Calculated properties

K2NaVCl6 (Fm-3m, no. 225) by r2SCAN+U+rVV10 -> spacing between the uppermost valence band and the next one of like spin 0.01 eV
Mg3Fe2O7 (Cmc21) by r2SCAN+U -> spacing between the uppermost valence band and the next one of like spin 0.28 eV
HgOsCl6 (C2/c, no. 15) by r2SCAN+rVV10 -> spacing between the uppermost valence band and the next one of like spin 0.39 eV
YIn2PuSe4 (P2/m, no. 10) by r2SCAN+rVV10 -> spacing between the uppermost valence band and the next one of like spin 0.17 eV